At the HSE level, the (110) surface of KNa2Sb [Fm-3m] (8.2 Å film) (remark: doubtful: it includes the strain energy of another functional's geometry) shows a surface energy of 0.41 J/m².
According to GGA-PBEsol, a (010)-oriented surface of Ba3WO6 (tribarium tungstate) [C2/m] (9.1 Å film) has a theoretical min. direct gap of 2.231 eV.